Task: estimate the DFT-PBEsol result for the band of the bend of OH bonded to Hf and Si (the lower in wavenumber of 2 such; one mode per cell) at the reacting site before the step Hf-O-H* + TiCl4 → Hf-O-TiCl3* + HCl (earlier: HfCl4 binds at O-H and loses Cl as HCl, then H2O replaces the grafted group's Cl with OH, releasing HCl (three times)) on OH-terminated α-cristobalite SiO$_{2}$(101) with 4.9 single Si-OH groups per nm² (cell area 1.6 nm²) (remark: such values missed their lab check in r2SCAN+rVV10; less sure, as it couples to atoms that were held).
Answer: vibrational frequency in the harmonic approximation 545 1/cm